Simulation summary

ordered Mg0.5Zn0.5O (R3m, No. 160), -1.5% uniaxial strain along [11-20] by r²SCAN → mean transverse strain 0.503 %
MgHg3ZnTe5 (R3m), +1.2% uniaxial strain along [11-20] by r²SCAN → mean transverse strain -0.397 %
SnSSe (I41md), +0.5% uniaxial strain along [110] by r²SCAN → mean transverse strain -0.153 %
ordered Sn0.5Ge0.5S0.25Se0.75 (R3m, No. 160), +0.75% uniaxial strain along [11-20] by r²SCAN → mean transverse strain -0.373 %
IrAg2CuAl4 (P3m1), -0.8% uniaxial strain along [11-20] by r²SCAN → mean transverse strain 0.283 %
KNa4CuO2Se (P4/mmm, No. 123), +3% uniaxial strain along [001] by r²SCAN → mean transverse strain -0.596 %
Ca2YS3 (P-3m1, No. 164), -3% uniaxial strain along [0001] by r²SCAN → mean transverse strain 0.852 %
chalcopyrite MgSiP2 (I-42d), -2% uniaxial strain along [110] by r²SCAN → mean transverse strain 0.720 %
dhcp Pd (P6_3/mmc, No. 194), -0.8% uniaxial strain along [11-20] by r²SCAN → mean transverse strain 0.334 %
4H-ZnS, +0.5% uniaxial strain along [0001] by HSE06 → mean transverse strain -0.127 %
ordered TiPtGe0.5Si0.5 (R3m, No. 160), -2.25% uniaxial strain along [0001] by r²SCAN → mean transverse strain 0.625 %
Cs2PbCl2At2 (I4/mmm, No. 139), -2% uniaxial strain along [110] by r²SCAN → mean transverse strain 0.570 %
Mg2Cd3S3Te2 (R3m), -1.6% uniaxial strain along [11-20] by HSE06 → mean transverse strain 0.516 %
Mg4CdZnO6 (P-3m1, No. 164), -2.4% uniaxial strain along [0001] by r²SCAN → mean transverse strain 0.565 %
MoFe3Si2 (P4/mmm, No. 123), +1.6% uniaxial strain along [001] by r²SCAN → mean transverse strain -0.459 %
ordered Mg0.2Zn0.8Se0.4Te0.6 (R3m, No. 160), +1% uniaxial strain along [1-100] by HSE06 → mean transverse strain -0.277 %
TiCoSi (P-62m, No. 189), +2.4% uniaxial strain along [11-20] by r²SCAN → mean transverse strain -0.635 %
rhombohedral LaAlO3 (R-3c, No. 167), +0.8% uniaxial strain along [0001] by r²SCAN → mean transverse strain -0.150 %
ScGaAlN3 (P3m1, No. 156), -0.5% uniaxial strain along [1-100] by r²SCAN → mean transverse strain 0.114 %
α-MoTe2, -0.5% uniaxial strain along [11-20] by r²SCAN+rVV10 → mean transverse strain 0.106 %
TiSn3S6Te2 (P3m1, No. 156), -3% uniaxial strain along [11-20] by r²SCAN+D3(BJ) → mean transverse strain 0.803 %
ZrAl2 (P6/mmm, No. 191), -4.5% uniaxial strain along [1-100] by r²SCAN → mean transverse strain 1.237 %
wurtzite InP, +0.75% uniaxial strain along [1-100] by r²SCAN → mean transverse strain -0.200 %
Al2BP3 (P3m1, No. 156), +1% uniaxial strain along [0001] by r²SCAN → mean transverse strain -0.221 %